Q: What does PBEsol give for CaInAs in P6_3/mmc, no. 194 (remark: doubtful)?
A: The DOS within ~0.2 eV of EF is 0.524 states/eV per atom.

Task: estimate the PBE result for TaVS5 in I4mm, no. 107 (under an applied pressure of 1 GPa).
Answer: DOS within ~0.2 eV of EF 0.560 states/eV per atom

Q: What does PBEsol give for rutile CrO2 (uniaxial [001] strain of +1.5%)?
A: The DOS within ~0.2 eV of EF is 0.243 states/eV per atom, the spin polarization near EF is 100 %, the maximum local spin moment is 1.720 Bohr magnetons, the ΔE vs. the undeformed cell is 2.321 meV atom⁻¹ and the uniaxial stress (tension positive) is 5.515 GPa.

Q: What does optB88-vdW give for AgY in Pm-3m?
A: The DOS within ~0.2 eV of EF is 0.670 states/eV per atom and the average electron speed at the Fermi level is 5.338 10⁵ m/s.

Task: estimate the PBEsol result for VZn2Al in P4/mmm, no. 123 ((100) plane strained biaxially by -3%, remaining dimensions unchanged).
Answer: DOS within ~0.2 eV of EF 0.309 states/eV per atom, average electron speed at the Fermi level 4.655 10⁵ m/s, ΔE vs. the undeformed cell 29.20 meV atom⁻¹ and average in-plane stress (σxx + σyy)/2 (tensile > 0) -11.42 GPa

Task: estimate the PBE result for RuTi in Pm-3m, no. 221 (lattice parameters set to RuAl values).
Answer: DOS within ~0.2 eV of EF 0.255 states/eV per atom and average electron speed at the Fermi level 7.645 10⁵ m/s

Q: What does PBEsol give for YNi2B2C in I4/mmm (+1% biaxial strain in the (001) plane)?
A: The DOS within ~0.2 eV of EF is 0.473 states/eV per atom.

Task: estimate the PBE result for ZnAl in Cm, no. 8 (-0.5% isotropic strain within the (001) plane).
Answer: DOS within ~0.2 eV of EF 0.322 states/eV per atom, ΔE vs. the undeformed cell 0.455 meV atom⁻¹ and average in-plane stress (σxx + σyy)/2 (tensile > 0) -0.665 GPa